DFT results

Co2Ni5Pt3Cu6 in P1
functional: r²SCAN
electronic DOS in a window of about ±0.4 eV centered on the Fermi energy: 0.767 states/eV per atom
spin polarization ratio near the Fermi energy: -56.23 %
maximum spin magnetic moment on a single atom: 2.074 Bohr magnetons

Hf6C in P-31m, no. 162, neutral missing Hf atom (v_Hf), 28-atom supercell
functional: r2SCAN+SOC
electronic DOS in a window of about ±0.4 eV centered on the Fermi energy: 0.785 states/eV per atom

TiNi7 in Fm-3m, no. 225, Mn substitutional on Ti (Mn_Ti), 1 out of 4
functional: r²SCAN
electronic DOS in a window of about ±0.4 eV centered on the Fermi energy: 0.970 states/eV per atom
spin polarization ratio near the Fermi energy: -62.19 %
total magnetization of the cell: 17.54 Bohr magnetons
maximum spin magnetic moment on a single atom: 3.733 Bohr magnetons

YFe2Ga2C in P4/mmm, no. 123, neutral antisite C on the Ga sublattice (C_Ga), 24-atom supercell
functional: LDA
electronic DOS in a window of about ±0.4 eV centered on the Fermi energy: 0.748 states/eV per atom
spin polarization ratio near the Fermi energy: 11.95 %
total magnetization of the cell: 2.324 Bohr magnetons
maximum spin magnetic moment on a single atom: 0.557 Bohr magnetons

Mg4Y5Ag in P4/mmm
functional: LDA
electronic DOS in a window of about ±0.4 eV centered on the Fermi energy: 1.046 states/eV per atom

Zr6AlC4 in P2_1/m, no. 11, neutral missing Al atom (v_Al), 44-atom supercell
functional: mBEEF
electronic DOS in a window of about ±0.4 eV centered on the Fermi energy: 0.396 states/eV per atom

BaMgAg2In2 in C2/m, Rb substituting for Ba, 1 in 4
functional: LDA
electronic DOS in a window of about ±0.4 eV centered on the Fermi energy: 0.462 states/eV per atom

Ba2MgAg3Sn4 in C222, no. 21, Bi substitutional on Sn (Bi_Sn) (site 1 of 3), 1 out of 12
functional: PBEsol
electronic DOS in a window of about ±0.4 eV centered on the Fermi energy: 0.417 states/eV per atom

CaNi5Al7 in Imm2, neutral Ni vacancy (next to 6 Al and 4 Ni), 26-atom cell
functional: HSE06
electronic DOS in a window of about ±0.4 eV centered on the Fermi energy: 0.346 states/eV per atom

ordered Ta0.25Nb0.75S2 in Immm, no. 71
functional: r²SCAN
electronic DOS in a window of about ±0.4 eV centered on the Fermi energy: 0.526 states/eV per atom

Ba2Pt6SnGe in C2/m, no. 12, neutral Ge self-interstitial (Ge_i), 30-atom supercell
functional: r²SCAN
electronic DOS in a window of about ±0.4 eV centered on the Fermi energy: 0.379 states/eV per atom

TaNb2SiC4 in P3m1, neutral Ta-on-Si antisite, 32-atom cell
functional: PBEsol
electronic DOS in a window of about ±0.4 eV centered on the Fermi energy: 0.406 states/eV per atom

Pd3In in Pm-3m, no. 221, Cu substitutional on Pd (Cu_Pd), 1 out of 24
functional: WC
electronic DOS in a window of about ±0.4 eV centered on the Fermi energy: 0.682 states/eV per atom

ZrNb4VIr2 in P-4m2, no. 115
functional: r²SCAN
electronic DOS in a window of about ±0.4 eV centered on the Fermi energy: 0.696 states/eV per atom
ΔE_mix vs. P-4m2 ZrNb5Ir2 and P-4m2 ZrV5Ir2: 14.07 meV/atom

Ru2GaB in C2/c, no. 15
functional: r²SCAN
electronic DOS in a window of about ±0.4 eV centered on the Fermi energy: 0.392 states/eV per atom

MgLa2Sn8 in Cmmm, Sb substituting for Sn (site 2 of 3), 1 in 24
functional: HSE06
electronic DOS in a window of about ±0.4 eV centered on the Fermi energy: 0.453 states/eV per atom

Sc3Pd2Ge4 in C2/m, neutral H interstitial, 27-atom cell
functional: HSE06
electronic DOS in a window of about ±0.4 eV centered on the Fermi energy: 0.255 states/eV per atom

vanadium(IV) oxide in Cmcm, no. 63
functional: PBEsol+SOC
electronic DOS in a window of about ±0.4 eV centered on the Fermi energy: 0.462 states/eV per atom
maximum spin magnetic moment on a single atom: 1.643 Bohr magnetons
largest magnitude of the atomic orbital moment μL: 0.048 Bohr magnetons

CaPt4Al6 in P-6m2, no. 187, neutral antisite Al on the Ca sublattice (Al_Ca), 66-atom supercell
functional: BEEF-vdW
electronic DOS in a window of about ±0.4 eV centered on the Fermi energy: 0.366 states/eV per atom

VNbCSn in P-3m1, neutral H interstitial, 32-atom cell
functional: AM05
electronic DOS in a window of about ±0.4 eV centered on the Fermi energy: 0.623 states/eV per atom

Au3Al2 in Pnma
functional: BLYP
remark: doubtful
electronic DOS in a window of about ±0.4 eV centered on the Fermi energy: 0.230 states/eV per atom

Ca2Pd4Ga3Si in P-4m2, no. 115, Pt substitutional on Pd (Pt_Pd) (site 1 of 3), doped with 25% platinum
functional: PBEsol
remark: doubtful: it relaxed to a cell whose proportions differ from the given one's by over 8%
electronic DOS in a window of about ±0.4 eV centered on the Fermi energy: 0.452 states/eV per atom

Ta2Al in I4_1/amd, no. 141, neutral interstitial N (N_i), 24-atom supercell
functional: r2SCAN+SOC
electronic DOS in a window of about ±0.4 eV centered on the Fermi energy: 0.476 states/eV per atom

TiNb2Sb in P4_2/mmc, no. 131, Pb substitutional on Sb (Pb_Sb), 1 out of 8
functional: HSE06
electronic DOS in a window of about ±0.4 eV centered on the Fermi energy: 0.799 states/eV per atom